Computed values

According to r2SCAN+rVV10, Na4PmTm3Te8 (R-3m) has a d_NN(Tm–Te) of 3.05 Å, a d_NN(Pm–Te) of 3.12 Å and a d_NN(Na–Te) of 3.15 Å.
According to DFT-r2SCAN, Sc2HfGa2 (P4/mbm) has a shortest Ga–Ga bond length of 2.61 Å, a d_NN(Sc–Ga) of 2.76 Å and a d_NN(Hf–Ga) of 2.96 Å.
According to DFT-r2SCAN, Mn3Al2B2 (Cmmm) has a shortest B–B bond length of 1.75 Å, a d_NN(Mn–B) of 2.24 Å, a d_NN(Al–B) of 2.30 Å and a d_NN(Mn–Al) of 2.59 Å.
At the r2SCAN+rVV10 level, SrAgBiS3 (P21/m) shows a d_NN(Ag–S) of 2.59 Å, a d_NN(Bi–S) of 2.77 Å and a d_NN(Sr–S) of 3.05 Å.
According to r2SCAN+rVV10, Cs2Ag2PaTe4 (C2/m) has a d_NN(Ag–Te) of 2.83 Å, a d_NN(Pa–Te) of 3.09 Å and a d_NN(Cs–Te) of 3.76 Å.
At the DFT-r2SCAN level, SrNi2In (Pmma) shows a shortest Ni–Ni bond length of 2.50 Å, a d_NN(Ni–In) of 2.63 Å and a d_NN(Sr–Ni) of 2.84 Å.
At the DFT-r2SCAN level, CaMgTaN3 (P21/m) shows a d_NN(Ta–N) of 1.95 Å, a d_NN(Mg–N) of 2.16 Å and a d_NN(Ca–N) of 2.34 Å.
According to r2SCAN+rVV10, silver antimony sulfide (AgSbS2) (P21/m) has a d_NN(Ag–S) of 2.40 Å and a d_NN(Sb–S) of 2.45 Å.
At the DFT-r2SCAN level, Ti2Rh2Au (P4/mbm) shows a d_NN(Ti–Rh) of 2.54 Å and a d_NN(Rh–Au) of 2.82 Å.
At the r2SCAN+rVV10 level, C6H5Ag2ClO5S (P21/c) shows a d_NN(Ag–O) of 2.17 Å and a d_NN(Ag–C) of 2.40 Å.
At the DFT-r2SCAN level, Fe2CoSn3 (Cmmm) shows a d_NN(Co–Sn) of 2.65 Å, a shortest Fe–Fe bond length of 2.65 Å and a d_NN(Fe–Sn) of 2.65 Å.
At the DFT-r2SCAN level, Zr2NbAu (P4/mmm) shows a d_NN(Zr–Nb) of 2.94 Å and a d_NN(Zr–Au) of 2.98 Å.
According to DFT-r2SCAN, Ba5MgAu2 (I4/mcm) has a d_NN(Ba–Au) of 3.41 Å and a d_NN(Ba–Mg) of 3.92 Å.
According to DFT-r2SCAN, AgZnGa6 (C2/m) has a d_NN(Zn–Ga) of 2.52 Å, a shortest Ga–Ga bond length of 2.57 Å and a d_NN(Ag–Ga) of 2.66 Å.
At the DFT-r2SCAN level, MgZrAs2 (R-3m) shows a d_NN(Zr–As) of 2.74 Å and a d_NN(Mg–As) of 2.76 Å.
At the DFT-r2SCAN level, Na3Tl3CrO8 (R-3m) shows a d_NN(Cr–O) of 1.95 Å, a d_NN(Tl–O) of 2.26 Å and a d_NN(Na–O) of 2.41 Å.
At the DFT-r2SCAN level, Sc2CoAl4Si2 (I4/mmm) shows a d_NN(Co–Al) of 2.37 Å, a d_NN(Al–Si) of 2.70 Å and a d_NN(Sc–Si) of 2.74 Å.
At the DFT-r2SCAN level, ScMnCoSi2 (I-4m2) shows a shortest Si–Si bond length of 2.31 Å, a d_NN(Co–Si) of 2.33 Å, a d_NN(Mn–Si) of 2.33 Å and a d_NN(Sc–Si) of 2.89 Å.
At the r2SCAN+U level, Sr2Ca6Mn7FeO24 (Amm2) shows a d_NN(Mn–O) of 1.86 Å, a d_NN(Fe–O) of 1.87 Å, a d_NN(Ca–O) of 2.62 Å and a d_NN(Sr–O) of 2.69 Å.
At the DFT-r2SCAN level, RhCu3Zn6 (P21/m) shows a d_NN(Cu–Zn) of 2.50 Å, a d_NN(Rh–Zn) of 2.58 Å and a shortest Zn–Zn bond length of 2.60 Å.
At the DFT-r2SCAN level, LaPtAl (Pnma) shows a d_NN(Pt–Al) of 2.59 Å and a d_NN(La–Pt) of 2.93 Å.
At the r2SCAN+rVV10 level, Cs2Li2TiSe4 (C222) shows a d_NN(Ti–Se) of 2.39 Å, a d_NN(Li–Se) of 2.57 Å and a d_NN(Cs–Se) of 3.67 Å.
At the DFT-r2SCAN level, Na3UPu2S6 (C2/m) shows a d_NN(U–S) of 2.79 Å, a d_NN(Pu–S) of 2.81 Å and a d_NN(Na–S) of 2.94 Å.
At the r2SCAN+rVV10 level, CsSmTiS4 (P21/m) shows a d_NN(Ti–S) of 2.21 Å, a d_NN(Sm–S) of 2.84 Å and a d_NN(Cs–S) of 3.40 Å.